First-principles data

r2SCAN+rVV10 predicts that Co₃Sn₄ (R3̄m, rhombohedral) has an E_f of 0.10 eV/atom. r2SCAN meta-GGA gives the (110) surface of VAgAl2 (P4/mmm) (3.9 Å film) a γ_surf of 1.52 J/m². HSE06+D3 gives a 2D sheet of OTeZr (P4/nmm, tetragonal) (number of layers: 1) a computed minimum vertical band gap of 1.679 eV and a harmonic mean of the directional hole effective masses of 0.300 m_e. r2SCAN meta-GGA predicts that Fe₅Ga(100) (Cmmm, orthorhombic) (3.9-Å-thick slab) has an electron work function of 4.61 eV. RS-DDH predicts that the P(Se) defect (next to 4 Zn) in ordered Mg₀.₅Zn₀.₅S₀.₅Se₀.₅ (Cm, monoclinic) (11.1% P doping) (remark: doubtful) has a M_tot per cell of 1 μB. r2SCAN meta-GGA predicts that a (11-20) film of CdInPSe (about 8 Å thick (on the ordered crystal's own axes), with As for the outermost P) has an ionization energy of 5.56 eV. r2SCAN meta-GGA predicts that the V(Al)× defect in AlCo₂Mn (P4/mmm, tetragonal) (calculated in a cell of 32 atoms) has an average displacement of first-nearest-neighbor atoms away from the defect site of -0.144 angstrom and a largest displacement magnitude among host-lattice atoms of 0.144 angstrom. HSE06 hybrid DFT predicts that B₂V₃(101) (P4/mbm, tetragonal) (9.2-Å-thick slab) has a mean density of states in a window of roughly ±0.2 eV centred on E_F of 0.374 states/eV per atom. SevenNet-l3i5 (machine-learned potential) gives the Fe(Ni)× defect in Fe₂MnNi (P6̄m2, hexagonal) (pure-element reservoirs, 36-atom supercell) an energy of formation of -0.26 eV. r2SCAN meta-GGA gives ordered Sr₂Zn₀.₅Cd₀.₅Ge₂OS₆ (P4̄, tetragonal) an E_f of -1.45 eV/atom. HSE06+D3(BJ) predicts that a 2D sheet of CS₂V₂ (P3̄m1, trigonal) (2-layer-thick film) has an electron work function of 5.57 eV. BLYP gives Sb substituting for N in In4NP2As (Pmm2) (1 in 4) a mean density of states in a window of roughly ±0.4 eV centred on E_F of 0.077 states/eV per atom. SCAN+rVV10 predicts that PtSi₂Y (P2₁/m, monoclinic) has a mean density of states in a window of roughly ±0.4 eV centred on E_F of 0.308 states/eV per atom. DFT (PBEsol) gives H₂Sm(111) (Fm3̄m, cubic) (9.4-Å-thick slab) an electron work function of 3.08 eV. DFT-LDA predicts that CaNbRu₃Ta (I4/mmm, tetragonal) has a mean density of states in a window of roughly ±0.4 eV centred on E_F of 0.632 states/eV per atom. DFT-LDA gives Sb substituting for As in wurtzite GaAs (P63mc) (1 in 24) (remark: doubtful: it includes the strain energy of another functional's geometry) a substitution energy of 0.60 eV. DFT-LDA gives the (010) surface of TiRh6Al5 (Cmmm) (6.3 Å film) (remark: doubtful: it includes the strain energy of another functional's geometry) a γ_surf of 2.14 J/m². r2SCAN+D3(BJ) gives GeHfO₃(112̄0) (R3m, rhombohedral) (8.6-Å-thick slab) an ionization energy of 6.10 eV. DFT (PBEsol) predicts that BiCsGaH(112̄0) (P3m1, trigonal) (11.3-Å-thick slab) has an EA of 2.52 eV. DFT-LDA gives a sheet of ScPS4 (P-1) (2 layers) an ionization energy of 6.59 eV. HSE12 predicts that the (101) surface of ZrTiSn (P4/nmm) (10.6 Å film) has a mean density of states in a window of roughly ±0.2 eV centred on E_F of 0.563 states/eV per atom. PET-OMAD-S (machine-learned potential) gives Mg₄Pt₂Y (P4₂/mnm, tetragonal) a cell volume per atom of 19.8 Å³/atom. DFT (PBEsol) gives Ga5As2Sb3 (Cm) (remark: doubtful: it relaxed to a cell whose proportions differ from the given one's by over 8%) a mean density of states in a window of roughly ±0.4 eV centred on E_F of 0.051 states/eV per atom. EAM (force field) predicts that Pd₃PtTi₄ (Fmm2, orthorhombic) has a shear sound speed (polycrystalline) of 1.982 km s⁻¹ and a Debye temperature Θ_D from the average sound velocity of 261.9 K.